Simulation summary

With TASK, we obtain for substitutional zinc (Zn_Hf) near the interface in an amorphous HfO₂-on-In₃GaZn₂O₈ stack, both layers amorphous (0.1 Å into the amorphous In3GaZn2O8 from interface 1, at a site bonded to 6 O) (remark: one site in one model; shallow levels aren't counted) a lowest-formation-energy charge state with the Fermi level at the valence band edge of amorphous In₃GaZn₂O₈ of 0.00 e and a q at E_F = E_CBM of amorphous In₃GaZn₂O₈ of -2 e. With HISS, we obtain for substitutional nitrogen (N_O) near the interface in an amorphous Al₂O₃-on-In₃GaZn₂O₈ stack, both layers amorphous (2.4 Å into the amorphous In3GaZn2O8 from interface 1, at a site bonded to 2 Ga + 1 Zn) (remark: one site in one model; shallow levels aren't counted; includes a wider rearrangement of the stack; a more oxidized form may be more stable; its depth differs with its charge) a lowest-formation-energy charge state with the Fermi level at the valence band edge of amorphous In₃GaZn₂O₈ of 5 e and a q at E_F = E_CBM of amorphous In₃GaZn₂O₈ of -1 e.